B2H6 adsorbed on bare C54-TiSi2(001), coverage 0.64 per nm², intact / optB88-vdW (remark: the thin slab distorts; the surface is metastable, as it has a lower form; at best metastable, as a reacted form is lower in r2SCAN+rVV10) / closest bonding distance of adsorbate B to surface Ti 2.40 Å